Calculated properties

Calculations on the reaction C4H12NSi* → CH3* + C3H9NSi* at a full inhibitor layer of bis(dimethylamino)dimethylsilane (bound by SiMe2(NMe2)2 → SiC4H12N* + C2H6N*; 1.3 per nm²) on bare W(110) slab (A = 1.48 nm² per cell) with r²SCAN+rVV10 yield a Si–C separation at the saddle point for the bond that breaks of 2.38 Å, a lower bound on the magnitude of the imaginary vibrational frequency at the transition state of 228 1/cm and a ZPE contribution to the barrier height of -0.03 eV.

With r²SCAN+rVV10, we obtain for the reaction C4H11OSi* → CH3* + C3H8OSi* at a full inhibitor layer of methoxytrimethylsilane (bound by SiMe3(OMe) → SiC4H11O* + ½ H2; 2.6 per nm²) on bare Mo(110) (1.54 nm² cell) (remark: other bonds change too) a Si–C separation at the saddle point for the bond that breaks of 2.13 Å, a lower bound on the magnitude of the imaginary vibrational frequency at the transition state of 202 1/cm and a ZPE contribution to the barrier height of -0.09 eV.

With r²SCAN+rVV10, we obtain for the reaction C8H20NSi* → CH2* + C7H18NSi* at a full inhibitor layer of butyl(dimethylamino)dimethylsilane (bound by SiMe2(nBu)(NMe2) → SiC8H20N* + ½ H2; 1.3 per nm²) on bare Cu(111) slab (A = 1.48 nm² per cell) (remark: an unconfirmed saddle; other bonds change too; the saddle may be that of another motion) a Si–C separation at the saddle point for the bond that breaks of 3.07 Å and a lower bound on the magnitude of the imaginary vibrational frequency at the transition state of 40 1/cm.

Calculations on the reaction SiC4H10* + SiC4H9* + H* → Si2C4H11* + C4H9* at a full inhibitor layer of butylsilane (bound by SiH3(nBu) → SiC4H10* + H2; 6.3 per nm²) on bare Ru(0001) (1.57 nm² cell) with r²SCAN+rVV10 yield a Si–C separation at the saddle point for the bond that breaks of 2.48 Å, a lower bound on the magnitude of the imaginary vibrational frequency at the transition state of 345 1/cm and a ZPE contribution to the barrier height of -0.07 eV.